Pd13Hg3 [Amm2] by DFT-r2SCAN -> magnetization M 0.0 μB per atom
CrSeBr [Pmmn] by r2SCAN+rVV10 (remark: the magnetic order is undecided) -> magnetization M 1.0 μB per atom